DFT results

According to r2SCAN+rVV10, GeMn8Os2Si in C2/m (remark: doubtful: it includes the strain energy of another functional's geometry) has an enthalpy of formation of -0.01 eV per atom. At the PET-OMat-S (machine-learned potential) level, CoGe2NiSc in I-4m2 shows an enthalpy of formation of -0.53 eV per atom. At the PET-OMat-S (machine-learned potential) level, I4NbSe48Ta11 in P2 shows an enthalpy of formation of -0.55 eV per atom. According to hybrid DFT (HSE06), CaGa2Sr in Amm2 (remark: doubtful: it includes the strain energy of another functional's geometry) has an enthalpy of formation of -0.42 eV per atom. According to BLYP, CoPdAu2Sn4 in C2/m (remark: doubtful: it includes the strain energy of another functional's geometry) has an enthalpy of formation of -0.08 eV per atom. According to DFT (LDA), Pb4S4SnTe in R3m (remark: doubtful: it includes the strain energy of another functional's geometry) has an enthalpy of formation of -0.59 eV per atom. At the MACE-MPA-0 (machine-learned potential) level, TaRhNi4 in F-43m shows an enthalpy of formation of -0.29 eV per atom. According to PET-OMAD-S (machine-learned potential), Pb3S4SeSn2 in I4mm has an enthalpy of formation of -0.51 eV per atom. According to DFT (r2SCAN), AlCr4 in I4/m (remark: doubtful: it includes the strain energy of another functional's geometry) has an enthalpy of formation of 0.14 eV per atom. According to hybrid DFT (HSE06), As2LaZn2 in P-3m1 (remark: doubtful: it includes the strain energy of another functional's geometry) has an enthalpy of formation of -0.81 eV per atom. According to DFT (r2SCAN), AgIn in P6/mmm has an enthalpy of formation of -0.02 eV per atom. According to DFT-PBEsol, CLuS3Sc3 in Amm2 has an enthalpy of formation of -1.73 eV per atom.